γ′-GaSe (space group R-3m)
functional: r2SCAN+SOC
undoped Seebeck coefficient (a, 600 K): -948 μV/K
undoped Seebeck coefficient (c, 600 K): 298 μV/K

Ti3Fe4P4 (space group Immm)
functional: r2SCAN+SOC
magnetic anisotropy constant: 0.059 MJ/m³
magnetic anisotropy energy: 0.012 meV per magnetic atom

rhodium sesquioxide (space group #60), native Rh interstitial
functional: HSE06
transition level above valence band (+3/+2): 0.44 eV
transition level below conduction band (+3/+2): 2.10 eV

La₃Mg₃AuTl₂ (space group #189), 197Au Mössbauer spectroscopy
functional: r2SCAN
quadrupole splitting (Au): -0.74 mm/s
field gradient Vzz (Au): -6.97 ×10²¹ V/m²
field gradient's asymmetry (Au): 0.00

Sc2MnGe2 (space group C2/m)
functional: r2SCAN+SOC
orbital moments (spins along b, Mn): 0.012 μB
orbital moments (spins along [1 0 0.09], Mn): 0.013 μB

AgZnGaTe3 (space group Cm)
functional: r2SCAN+rVV10
rms displacement along one axis at 298 K (Ag): 0.166 Å
rms displacement along one axis at 298 K (Zn): 0.136 Å
rms displacement along one axis at 298 K (Ga): 0.120 Å
rms displacement along one axis at 298 K (Te): 0.120 Å

Y₆RuSn₂ (space group #189)
functional: r2SCAN
Curie Weiss temperature: 39 K

Sr₃Au₂Zn₉ (space group #71)
functional: r2SCAN
field gradient Vzz (Au): 26.5 ×10²¹ V/m²
field gradient's asymmetry (Au): 0.53
quadrupole coupling size (Au): 351 MHz
highest NQR line (Au): 184 MHz

Mn₂Co₂Ir₂GaAl (space group #115)
functional: r2SCAN
field gradient Vzz (Ir): 4.25 ×10²¹ V/m²
field gradient's asymmetry (Ir): 0.11

CaTe₂O₅ (space group #14), p-type conduction
functional: HSE06+SOC
Seebeck coefficient at 300 K (doping 1e+21 per cm³): 104 μV/K

NiFeSe₂ (space group #115)
functional: r2SCAN+SOC
orbital moments (spins along c, Fe): 0.048 μB
orbital moments (spins along b, Fe): 0.068 μB

Mn3CoPd12 (space group P4/mmm)
functional: r2SCAN+SOC
orbital moments (spins along a, Co): 0.096 μB

NaW₂O₅(AsO₄) (space group #19), As-on-W antisite defect, site 4a at 0.11 0.11 0.65, in the growth that favours it most
functional: r2SCAN with HSE06 band edges
remark: further charges may be stable
formation energy with Fermi level at valence band top (charge +2): -0.37 eV
formation energy with Fermi level at valence band top (charge 0): 1.99 eV
formation energy with Fermi level at valence band top (charge -1): 3.71 eV

SmOs₂Si₂ (space group #139), 189Os Mössbauer spectroscopy
functional: r2SCAN
isomer shift against a source of ¹⁸⁹Ir (Os): 0.17 mm/s
quadrupole coupling (Os): 12.96 mm/s
field gradient Vzz (Os): 18.2 ×10²¹ V/m²
field gradient's asymmetry (Os): 0.00

Au2In3Al (space group P-4m2), 197Au Mössbauer spectrum
functional: r2SCAN
quadrupole splitting (Au): -0.18 mm/s
field gradient Vzz (Au): -1.67 ×10²¹ V/m²
field gradient's asymmetry (Au): 0.42

Ni₂Pd₃Pt₂ (space group #12)
functional: r2SCAN+SOC
orbital moments (spins along [0.10 0 1], Ni): 0.041 μB
orbital moments (spins along [0.10 0 1], Pt): 0.136 μB
orbital moments (spins along b, Ni): 0.041 μB

Zn3Te2Se (space group Cc)
functional: r2SCAN+rVV10
rms displacement along one axis at 0 K (Zn): 0.049 Å
rms displacement along one axis at 0 K (Te): 0.039 Å
rms displacement along one axis at 0 K (Se): 0.042 Å

V₄GaAl₃ (space group #12)
functional: r2SCAN
energy above hull: 32 meV/atom

orthorhombic AlInN₂(100) [wurtzite (11-20)] covered by tetragonal LaCuOS(001)
functional: r2SCAN+rVV10
interface dipole: 0.60 eV

Pb(111) coating on Sr₂TiO₄(001)
functional: r2SCAN+rVV10
spacing: 2.96 Å

tribarium silicate (space group #140), vanadium incorporated on the Si sublattice, in the growth that favours it most
functional: r2SCAN with HSE06 band edges
formation energy with Fermi level in mid gap: -0.31 eV

rock-salt lithium iodide
functional: optB88-vdW
TO phonon at Γ: 136 cm⁻¹
experiment: zone-centre TO phonon 144 cm⁻¹ (NaCl structure)

Nb₀.₆Hf₀.₄O₁.₄N₀.₆/GaN gate stack
functional: r2SCAN with hybrid band edges
remark: a learned potential made the glass; this method missed its lab check
hole barrier: 0.036 eV

VRu₃Ir (space group #11)
functional: r2SCAN
field gradient Vzz (Ir): 4.29 ×10²¹ V/m²
field gradient's asymmetry (Ir): 0.58